Calculated properties

Calculations on the bound Cl–vacancy pair, with the vacancy on the Al site, in Al₂Pt (space group Fm-3m) (4 Pt and 6 Al around Cl, counting Al vacancy formation relative to pure Al, Cl supplied by HCl with loss of H₂) with r2SCAN+rVV10 on rescaled r2SCAN geometries (remark: not checked against measurements) yield a solution energy without ZPE correction of 3.02 eV and a solution energy E_sol with r²SCAN ZPE of 2.99 eV.

Calculations on the reaction O-H* + HfCl4 → O-HfCl3* + HCl at a full inhibitor layer of hexanethiol (bound by HexSH + OH* → C6H13S* + H2O; 4.2 per nm²), less one molecule per cell, on amorphous HfO₂ surface with an OH density of 6.7 nm⁻² (supercell area of 1.19 nm²) with HSE06-D3(BJ)//r2SCAN+rVV10 (remark: not checked against measurements; one patch of a glass that a learned potential made; the separated products may be too high) yield a net reaction energy with reactants and products at infinite separation of -1.29 eV.

With LAK on r2SCAN geometries, we obtain for an O atom (of a hydroxyl; neighbours Zn at 1.94 Å (which has 4 O), Zn at 1.95 Å (4 O), In at 2.56 Å (4 O); H at 0.995 Å; 1.0 Å from the defect) at interstitial H (charge -1; as a hydroxyl; nearest metals Zn at 2.4 Å, Zn at 2.4 Å, Zn at 2.4 Å, Zn at 2.9 Å and Zn at 3.0 Å) in InGaZnO₄ in the amorphous phase (remark: such values missed their lab check; a learned potential made the glass; metals trap two of the electrons, and in HSE06 such forms are almost never as stable as charge +1; includes a lasting rearrangement of the glass; the sign means little, as η is near 1) a C_Q(¹⁷O) of -5.07 MHz and an asymmetry parameter of the nuclear quadrupole interaction of 0.96.

Calculations on an added F atom (bonded to 1 Si at 1.58 Å; 2.1 Å into the amorphous SiO2 from the interface) at an O vacancy with added F (charge +1; 2.1 Å into the amorphous SiO2 from the interface) in a stack of non-crystalline SiO₂ layer over a non-crystalline InGaZnO₄ underlayer with HSE06 (remark: one small model of the interface; includes a wider rearrangement of the stack; atoms move off their sites) yield a ground-state IAO charge of F of -0.53 e.

With r²SCAN, we obtain for tungsten-doped R3m InGaZnO₄ with a dopant concentration of 1.4×10²¹ cm⁻³ (11.1% of the indium sites) (crystalline, Ga and Zn in distinct layers, ordered neutral dopants, lattice constants fixed at pristine r2SCAN values, dopant site symmetry m, SOC neglected) (remark: not checked against measurements; its carriers are neither clearly free nor bound) a mean energy of the majority-spin W d level in the conduction band (above the valence band edge) of 2.43 eV, a bottom of the majority-spin W d level in the conduction band (above the valence band edge) of 2.13 eV, a top of the majority-spin W d level in the conduction band (above the valence band edge) of 2.73 eV, a filling of the majority-spin W d level in the conduction band of 85 % and a share on W of the majority-spin W d level in the conduction band of 71 %.

Calculations on the aqueous reaction HF + SiF(OH)2(OSiF3) → SiF4 + SiF(OH)3 (undissociated molecules at 1 mol/L in pure water, no explicit solvent) with LC-ωPBE-D3(BJ)/SMD//B3LYP-D4 (remark: checked against only a few measurements; the continuum hydrates HF too weakly) yield a ΔG at 25 °C of -12.2 kJ/mol.

With PBEsol + Boltzmann transport with a constant mean free path, we obtain for RuZrSi (space group P-62m) (r2SCAN-relaxed structure) (remark: not checked against measurements) a transverse orbital magnetoresistance Δρ/ρ at Bλ = 100 T nm (averaged over three axes) of 1.8 %, a transverse orbital magnetoresistance Δρ/ρ at Bλ = 1000 T nm (averaged over three axes) of 56 %, a longitudinal orbital magnetoresistance Δρ/ρ at Bℓ = 100 T nm, averaged over three axes of 0.65 % and a longitudinal orbital magnetoresistance Δρ/ρ at Bℓ = 1000 T nm, averaged over three axes of 13 %.

Calculations on the Ge_Al defect in wurtzite AlN (charge 0, spin 1/2, about Cs symmetry, nucleus: Al with 4 N at 1.89 to 1.91 Å, 2.94 Å from the atom with the most spin, mean of 2 alike) with HSE06 (remark: this charge is never the stable one; the isotropic part lacks core polarization) yield an isotropic component of the aluminum-27 hyperfine interaction of -10.2 MHz and a ²⁷Al anisotropic hyperfine constant b (A∥ = a + 2b) of 1.43 MHz.

Calculations on a Zn atom (bonded to 4 O; 2.62 Å from the defect) at an O vacancy holding one H (charge -1; as H on metal; the missing O was bonded to 2 Ga and 2 Zn; nearest metals Ga at 1.8 Å, Zn at 2.6 Å, Zn at 2.8 Å, Zn at 3.3 Å and Zn at 3.4 Å) in amorphous Ga-Zn oxide (Ga:Zn = 1:2) with r²SCAN (remark: not checked against measurements; a learned potential made the glass; metals trap two of the electrons, and in HSE06 such forms are almost never as stable as charge +1; includes a lasting rearrangement of the glass; without the cell's charged background, about 0.2 eV higher per unit of positive charge; with the core hole its sign may differ) yield an initial-state ΔBE(Zn 1s) vs. the Zn mean in the defect-free film of 0.10 eV and an initial-state chemical shift of the Zn 1s XPS binding energy from the same atom's defect-free value of 0.14 eV.

Calculations on EtCpH on Ru(10-11) (EtCpH: 1-ethylcyclopentadiene) with rev-vdW-DF2 yield a zero-point energy change on adsorption (ΔZPE) of -0.1 eV, a q_ads (Bader) of -0.54 e, a work function change upon adsorption at one adsorbate per 0.93 nm² of -1.23 eV and a highest unscaled harmonic adsorbate frequency ω_max of 3045 cm⁻¹.

With r2SCAN + spin-orbit coupling + Boltzmann transport with a constant mean free path, we obtain for CoLuGe₂ (space group Cmcm) (r²SCAN geometry, a < c < b setting) (remark: the same calculation in r2SCAN missed its lab check; so anisotropic that a polycrystal's value can lie far from the mean) an apparent carrier conc. n_Hall at 295 K (from magnitude of avg. R_H) of 3.68 ×10²² cm⁻³ and a μ_H/λ at 295 K (mean free path λ in nm) of 1.28 cm² V⁻¹ s⁻¹.

With LAK on r2SCAN geometries, we obtain for InGaZnO4 (R3m) with Hf on 11.1% of the Ga sites (1.4×10²¹ cm⁻³) (crystal with Ga and Zn in separate layers, periodic array of neutral dopants, at the undoped r2SCAN lattice, no spin-orbit coupling) (remark: the same calculation in HSE06 missed its lab check) a Fermi level relative to the valence band maximum of 3.359 eV, a doping-induced increase in optical bandgap of 1.392 eV, an optical effective mass of the conduction electrons of 0.472 mₑ and an unscreened plasma energy ħω_p of 2.00 eV.

With r2SCAN+rVV10, we obtain for Pca2₁ Hf₀.₅Zr₀.₅O₂ with 9.38% Be on cation sites, compensated by vacancies on 4.69% of O sites (zero pressure, one Zr₁₅Hf₁₄Be₃O₆₁ SQS) a mean BEC of Be of 2.07 e, a mean BEC of Hf of 5.12 e, a mean BEC of Zr of 5.23 e and a mean BEC of O of -2.56 e.

With scalar-relativistic LDA, we obtain for an isolated neutral Pd–Ir atom pair (pair energy minus the sum of the isolated-atom energies, lowest state found) (remark: not checked against measurements) a potential energy of interaction with the atoms 0.9 Å apart of 414.2 eV and a potential energy of interaction with the atoms 1 Å apart of 249.5 eV.

With harmonic transition-state theory on optB88-vdW//rev-vdW-DF2, we obtain for the reaction Mo(PhMe)2* + O* → Mo(cyclo[C(CH2)CHCHCHCHCH])(PhMe)* + OH* on Mo(110) (remark: the same calculation in rev-vdW-DF2 missed its lab check on barriers) a log10 k_fwd (s⁻¹ per site, unit coverages) at 200 °C of -0.3, a log10 k_fwd (s⁻¹ per site, unit coverages) at 300 °C of 1.9, a log10 k_fwd (s⁻¹ per site, unit coverages) at 400 °C of 3.5 and a log10 of the reverse rate coefficient in s⁻¹ per surface site at 300 °C, for unit coverages of the reacting species of -16.0.

With r²SCAN, we obtain for an O atom (neighbours Ga at 1.83 Å (which has 4 O), In at 2.09 Å (4 O), In at 2.12 Å (5 O); 2.57 Å from the defect) at an O vacancy holding one H (charge 0; as H on metal; the missing O was bonded to 3 In; nearest metals In at 2.0 Å, In at 2.3 Å, In at 2.5 Å, In at 3.0 Å and In at 3.5 Å) in amorphous multicomponent oxide with In, Ga and Zn cations in a mole ratio of 3:2:1 (remark: not checked against measurements; a learned potential made the glass; it may ionize in a larger cell; this form is never the stable one in HSE06) a contact hyperfine parameter for O-17 of -42.1 MHz, a ¹⁷O hyperfine principal value (smallest in magnitude) of -35.6 MHz, a ¹⁷O hyperfine coupling A_yy (intermediate-magnitude principal value) of -35.8 MHz and a ¹⁷O hyperfine coupling A_zz (largest-magnitude principal value) of -54.9 MHz.

With PBEsol at r2SCAN's lattice, we obtain for a nearest-neighbor Si_Hf–Hᵢ pair in HfSiO₄ (space group I4₁/amd) (q = -1, point group C1) a H–Si bond length at the defect of 1.421 angstrom.

With r2SCAN on r2SCAN+rVV10 geometries, we obtain for a C atom (in C6H18N3Zr; bonded to 3 H and N; C-N 1.45 Å) of reacted ZrCp(NMe2)3 (split into C6H18N3Zr (on Al and O) and C5H5 (on Al)) on bare (0001) surface of α-Al₂O₃ (adsorbed at a surface density of 0.73 × 10¹⁴ per cm²) (remark: other products may be lower) a Bader effective charge of carbon in the ground state of 0.35 e, a final-state Bader charge of C, including the core-hole charge of -0.74 e and an adsorbate Bader electron gain in the core-hole state (overstates charge transfer) of 0.14.

With r²SCAN, we obtain for the P21/c monoclinic phase of Hf₀.₅Zr₀.₅O₂ with Fe dopants at 12.5% of cation sites and charge-neutralizing O vacancies at 3.12% of sites (zero pressure, one Hf₁₄Zr₁₄Fe₄O₆₂ SQS) (remark: not checked against measurements) a smallest pseudocubic lattice constant of 5.122 angstrom, an intermediate pseudo-cubic cell parameter of 5.166 angstrom and a maximum pseudocubic lattice parameter of 5.311 angstrom.

Calculations on W(OH) adsorbed on Si-terminated tetragonal WSi2(112) with RPBE//rev-vdW-DF2 (remark: the same calculation in rev-vdW-DF2 missed its lab check) yield an energy of formation from W(s), H₂O(g) and H₂(g) of -0.48 eV.

With r2SCAN+rVV10, we obtain for wurtzite AlN with Zn on 8.33% of the cation sites and Zr on 8.33% of the cation sites ((0001) film at +1% biaxial strain, one quasi-random Al40Zn4Zr4N48 cell, single domain) a frozen-ion piezoelectric stress coefficient e33 of -0.48 C/m², an e33 − e33^(0), with e33^(0) the clamped-ion term of 2.46 C/m² and a frozen-ion elastic constant C33 of 421 GPa.

With HSE06 (relaxed in HSE06), we obtain for a-In-Ga-Zn-O (In:Ga:Zn = 1:1:2) containing an H_i defect (remark: a learned potential made the glass; not checked against measurements; the RPA puts such levels lower in energy; some of its traps are shallow in r2SCAN, and may ionise in a larger cell) a standard deviation over samples of the +1/-1 transition level, between each charge's most stable site of 0.20 eV.

Calculations on the gas-phase dissociation GaMe(OSiH3)⁻ → Ga(OSiH3)⁻ + CH3 with ωB97M-V//ωB97X-D3(BJ) (remark: not checked against measurements) yield a fragmentation energy at 0 K of 2.56 eV.

Calculations on vacant O site in amorphous In–Zn oxide (In:Zn = 1:3) (sample size 27 (sites that can act as electron traps), Fermi level at E_C) with HISS (remark: a learned potential made the glass; not checked against measurements) yield a proportion of sites with a stable charge of 0 of 52 % and a proportion of sites with a stable charge of +2 of 48 %.

Calculations on the gas-phase reaction Zr(NMe2)4(SMe2) → Zr(NMe2)4 + Me2S with ωB97M-V//PBE0-D3(BJ) (remark: not checked against measurements) yield an enthalpy of bond dissociation at 298 K of 42.5 kJ/mol, a G(products) − G(reactants) at 298 K and 1 bar of -10 kJ/mol, a G(products) − G(reactants) at 500 K and 1 bar of -47 kJ/mol and a G(products) − G(reactants) at 700 K and 1 bar of -82 kJ/mol.

Calculations on an isolated pair of neutral Zn and Nb atoms (lowest electronic state found, spin-unrestricted) with scalar-relativistic r2SCAN yield a N↑ − N↓ at 0.7 Å separation of 3, a N↑ − N↓ at 0.8 Å separation of 3, a N↑ − N↓ at 0.9 Å separation of 3, a N↑ − N↓ at 1 Å separation of 3, a N↑ − N↓ at 1.1 Å separation of 3 and a N↑ − N↓ at 1.2 Å separation of 3.

Calculations on Cl⁻ formation from gas-phase PbCl by electron attachment with loss of atomic Pb with PBE0-D3(BJ)//ωB97X-D3(BJ) (remark: not checked against measurements; an atom's spin-orbit lowering may be too small) yield a 0 K thermochemical threshold energy of -0.21 eV.

Calculations on the first intermediate in the H₃PO₄-assisted hydrolysis of the Si-N bond of the silicon nitride cluster model Si(NH₂)₂F-N(SiH₃)₂ in aqueous solution (3 further explicit waters, etchant at 1 mol/L, associative path; at this point: adduct) with ωB97M-V/SMD//B3LYP-D4 yield a WBI of the Si–N bond to the leaving group of 0.75, a charge of the central Si in Knizia's intrinsic atomic orbital scheme of 1.81 e, an IAO partial charge of the leaving nitrogen atom of -1.32 e and a Wiberg bond index of the newly formed Si–O bond of 0.43.

Calculations on Nb on Zr's site in monoclinic ZrO2 (space group P21/c) (charge +1, atom: O with 1 Nb at 1.92 Å and 2 Zr at 2.16 to 2.24 Å, 1.9 Å from the defect) with HSE06 ΔSCF on r2SCAN geometries (remark: such values missed their lab check) yield an O 1s binding energy shift with respect to the corresponding site in the pristine bulk of 0.69 eV and an O 1s XPS chemical shift vs. the mean of all oxygen sites in the defect-free crystal of 0.44 eV.

Calculations on the Cl dopant at the O site of amorphous In-Zn-O with cation ratio In:Zn = 2:1 (charge +1, as a chloride ion, with Cl bonded to In at 2.54 Å, Zn at 2.55 Å, In at 2.78 Å, In at 2.81 Å, Zn at 2.82 Å) with r²SCAN (remark: a learned potential made the glass) yield a highest harmonic LVM wavenumber of the defect in a rigid host of 236 cm⁻¹ and a net charge on that Cl (Bader partitioning) of -0.66 e.

Calculations on an O atom (bonded to 3 Ga; 3.54 Å from the defect) at interstitial H (charge -1; as H on metal; nearest metals Ga at 1.6 Å, Ga at 1.7 Å, Ga at 2.5 Å, Ga at 2.6 Å and Ga at 3.2 Å) in Ga₂O₃ in the amorphous phase with r²SCAN (remark: such values missed their lab check; a learned potential made the glass; usually not the lowest form at this charge) yield a C_Q(¹⁷O) of 5.27 MHz and an asymmetry parameter of the nuclear quadrupole interaction of 0.52.

Calculations on an isolated neutral Ca–Sc atom pair (pair energy minus the sum of the isolated-atom energies, lowest state found) with scalar-relativistic MP2 (remark: not checked against measurements) yield a potential energy of interaction with the atoms 0.25 Å apart of 5193.1 eV, a potential energy of interaction with the atoms 0.3 Å apart of 3418.0 eV, a potential energy of interaction with the atoms 0.35 Å apart of 2342.4 eV, a potential energy of interaction with the atoms 0.4 Å apart of 1655.7 eV, a potential energy of interaction with the atoms 0.45 Å apart of 1202.0 eV and a potential energy of interaction with the atoms 0.5 Å apart of 898.1 eV.